Simulation summary

We ran r2SCAN on hexagonal Bi3Sc3Zr2 (P6_3/mcm, #193) and found that its ε2^inter(3 eV) is 11 and its ε2^inter(5 eV) is 12.